1. cubic Ir1 Mg1 Tl1 Zr1 (F$\bar{4}$3m): SG4 energy of formation -0.29 eV/atom
2. orthorhombic C1 N1 Nb2 (Amm2): r2SCAN+rVV10 energy of formation -0.84 eV/atom
3. W2V2Ge3Si5 (P4mm): PBEsol energy of formation -0.34 eV/atom
4. orthorhombic Al1 In3 P1 Sb3 (Amm2): r2SCAN energy of formation -0.26 eV/atom
5. triclinic Ca1 Mg3 N6 P2 (P1): PET-OMat-S (machine-learned potential) energy of formation -1.01 eV/atom
6. rhombohedral Ge5 Si3 Sn2 (R3m): r2SCAN energy of formation 0.08 eV/atom
7. cubic P1 W3 (Pm$\bar{3}$n): PET-MAD-S 1.6 (machine-learned potential) energy of formation 0.17 eV/atom
8. orthorhombic Br4 Cl4 Cs1 Fr3 (Amm2): r2SCAN energy of formation -1.57 eV/atom
9. Co4HfZrSi4 (Cmmm): PBEsol energy of formation -0.86 eV/atom
10. MgAg2SnSSe3 (Cm): HSE06 energy of formation -0.61 eV/atom
11. trigonal Ge1 Si1 (P$\bar{3}$m1): LAK energy of formation 0.05 eV/atom
12. tetragonal Al1 Cu1 Pt2 (P4/mmm): AM05 energy of formation -0.70 eV/atom
13. trigonal Ir1 Li1 S2 (P$\bar{3}$m1): r2SCAN energy of formation -0.91 eV/atom
14. Zr2P2O (C2/m): PBEsol energy of formation -1.69 eV/atom
15. rhombohedral Pd3 Se2 (R32): PBEsol energy of formation -0.30 eV/atom
16. triclinic Br2 Cl4 In1 Sr2 Tl1 (P1): vdW-DF-cx (remark: doubtful: it relaxed to a cell whose proportions differ from the given one's by over 8%) energy of formation -2.05 eV/atom
17. Y2Pt3NiAl2 (P3m1): PET-OMat-S (machine-learned potential) energy of formation -1.04 eV/atom
18. cubic C1 Sc3 Si1 (Pm$\bar{3}$m): LDA energy of formation -0.80 eV/atom
19. orthorhombic Al3 Nb1 Ta2 Ti3 W3 (Cmm2): r2SCAN energy of formation -0.25 eV/atom
20. ZrAgIn (P63/mmc): r2SCAN+SOC energy of formation -0.25 eV/atom
21. NbMoCuAl5 (Pmm2): PBEsol energy of formation -0.31 eV/atom
22. tetragonal Bi1 F2 Sr2 (I4/mmm): r2SCAN energy of formation -2.96 eV/atom
23. hexagonal Sc1 Se1 (P6$_{3}$mc): HSE06 (remark: doubtful: it includes the strain energy of another functional's geometry) energy of formation -1.32 eV/atom
24. rhombohedral Ir1 Na1 Se2 (R$\bar{3}$m): r2SCAN energy of formation -0.73 eV/atom